Simulation summary

hybrid DFT (HSE06) predicts that monoclinic In₂SrBa₂Sb₄ (C2/m) has a calculated band gap E_g of 0.00 eV.